- BaRh3Sb2 in C2/m: DFT-r2SCAN shear modulus 47 GPa, modulus of elasticity 121 GPa